DFT results

## intermetallic CaAgSn (P6̄m2, No. 187)
DFT-PBEsol results
ρ: 6.26 g cm⁻³
total density of states (TDOS) at EF: 0.24 per eV per atom

## Pd5InAs (P4/mmm)
DFT-r2SCAN results
ρ: 10.60 g cm⁻³
E_compound − E_competing phases: -43 meV per atom
cohesive energy per atom: 4.21 eV/atom
total density of states (TDOS) at EF: 0.15 per eV per atom

## Mg2TaN3 (Cmc21)
DFT-r2SCAN results
ρ: 5.70 g cm⁻³
E_compound − E_competing phases: 53 meV per atom
cohesive energy per atom: 5.56 eV/atom

## wurtzite magnesium telluride
r2SCAN+rVV10 results
ρ: 3.77 g cm⁻³
E_compound − E_competing phases: -493 meV per atom
cohesive energy per atom: 3.19 eV/atom
measured: density = 3.86 g/cm³ (wurtzite, calculated density); MgTe (phase not stated): cohesive energy = 2.86 eV per atom (heats of formation)